CaY2In9 (space group P4/mmm, no. 123) by HSE06 => electronic density of states near the Fermi level (within about 0.4 eV) 0.402 states/eV per atom
LaIrSiN (space group P4/nmm, no. 129), antimony replacing iridium, 1 in 8 by PBEsol => substitution energy 3.49 eV
Hf2CuAs4 (space group P-4m2, no. 115), zinc replacing copper, 1 in 4 by r²SCAN => a-axis length 3.743 angstrom, cell length c 9.230 angstrom, average of the 4 shortest interatomic distances from the doping site 2.443 angstrom, volume change per atom 1.330 %
Sc2CF2, sheet by HSE06 => electron affinity (EA) 3.38 eV